Computed values

## Ti substituting for Al at the Σ9 (221)[1-10] symmetric tilt grain boundary in CsCl-type NiAl, substituting for Al 0.2 Å from the boundary plane, one solute atom per 0.74 nm²
r²SCAN results
remark: not checked against measurements
E$_{seg}$ vs. substitutional solute in bulk NiAl (E$_{seg}$ < 0: segregation favored): -0.09 eV